DFT results

compound; symmetry; case; functional; remark; substitutional energy [eV]
Cu4RhTa; F-43m, No. 216; Ir_Rh, 1 out of 4; PET-OMat-S (machine-learned potential); -; 0.0
Ga7CuBa2; Cmm2, No. 35; Al_Ga (site 2 of 5), 1 out of 21; DFT-r2SCAN; -; 0.3
SnSr2O4; Cmce, No. 64; Cu_Sn, 1 out of 4; DFT-PBEsol; -; 5.0
Nb3B4; C2/m, No. 12; Ag_Nb (12-fold site), 1 out of 15; DFT-PBEsol; -; 4.9
PtTiS4; P-3m1, No. 164; Ta_Ti, 1 out of 4; SCAN; doubtful: it includes the strain energy of another functional's geometry; 1.1
SrCuGa2Al; I-4m2; Si substituting for Ga, 1 in 10; DFT-PBEsol; -; -0.2
Ag4Cu3Al; P3m1; Zn substituting for Al, 1 in 4; DFT-PBEsol; -; 0.0
layered NbLiO2; -; Pb_Nb, 1 out of 8; MACE-MPA-0 (machine-learned potential); -; 5.0
B2 GaCo; -; Fe_Ga, 1 out of 16; DFT-PBEsol; -; 0.6
D022 Al3Ti; -; Sc_Al (site 1 of 2), 1 out of 27; r²SCAN+SOC; -; 0.6
In3BiSe6; P21/m, No. 11; Pb_Bi, 1 out of 4; DFT (LDA); doubtful: it includes the strain energy of another functional's geometry; 0.3
ordered GaP0.8Sb0.2; Cm, No. 8; Cd_Ga (site 3 of 5), 1 out of 15; DFT (LDA); doubtful: it includes the strain energy of another functional's geometry; 0.9
MoB3; R-3m; C substituting for B, 1 in 24; TM; doubtful: it includes the strain energy of another functional's geometry; 1.1
Pd2B; Pnnm; Li substituting for Pd, 1 in 16; DFT-PBEsol; -; 0.5
TaGe2; P3212, No. 153; Mo_Ta, 1 out of 9; PET-OMAD-S (machine-learned potential); -; 0.4
Ga4Al3P7; Imm2; Pb substituting for Ga (site 2 of 2), 1 in 8; PET-MAD-S 1.6 (machine-learned potential); -; 1.9
Nb5As4; I4/m; W substituting for Nb (12-fold site), 1 in 15; vdW-DF3-opt2; doubtful: it includes the strain energy of another functional's geometry; 0.5
Zn2Pd9Hf; P4/mmm, No. 123; In_Zn, 1 out of 4; BEEF-vdW; -; -0.5
Eu2OI2; Ibam, No. 72; N_O, 1 out of 6; DFT-r2SCAN; doubtful: the run may have ended in a false, metastable or unconverged electronic or spin state; 3.8
Ga5In2P3Sb4; P1, No. 1; Si_Ga (site 3 of 5), 1 out of 15; SOGGA; doubtful: it includes the strain energy of another functional's geometry; 1.1
Sc2ZrAl6; P6/mmm; Hf substituting for Zr, 1 in 6; DFT-PBEsol; -; 0.3
Zn2Hf3Y2; R3m, No. 160; Al_Zn (next to 4 Hf, 4 Y and 3 Zn), 1 out of 8; PET-OMAD-S (machine-learned potential); -; -0.1
Sc3Ge2; R-3, No. 148; Ta_Sc (13-fold site), 1 out of 18; optB88-vdW; doubtful: it includes the strain energy of another functional's geometry; 1.4
W4S7Te; Pm; Br substituting for S (site 6 of 7), 1 in 28; HSE06+D3(BJ); doubtful: a missing or small moment may come from starting with too little spin, or none; 2.3
ilmenite-type ZnGeO3; -; Cu_Zn, 1 out of 8; DFT-r2SCAN; -; 2.5
MgWRh6; P4/mmm; Al substituting for Mg, 1 in 4; DFT-r2SCAN; -; -1.1
TlCd2AgS4; I-42m, No. 121; Te_S, 1 out of 16; DFT-r2SCAN; -; 0.5
Fe2EuSi2; I4/mmm, No. 139; Ru_Fe, 1 out of 10; MACE-MPA-0 (machine-learned potential); -; -0.6
Sc2SbTe; P4/mmm, No. 123; S_Te, 1 out of 8; DFT-HSE06; doubtful: it includes the strain energy of another functional's geometry; -1.3
Mo4Ta3Ti; P4/mmm, No. 123; Zr_Ta (site 2 of 3), 1 out of 12; BEEF-vdW; -; 0.7
Sn7CdO8; P4mm, No. 99; Li_Sn (site 1 of 7), 1 out of 14; BEEF-vdW; doubtful: it includes the strain energy of another functional's geometry; -0.9
Ga2RhSr6; P31m, No. 157; Pb_Ga, 1 out of 6; DFT-r2SCAN; -; -1.0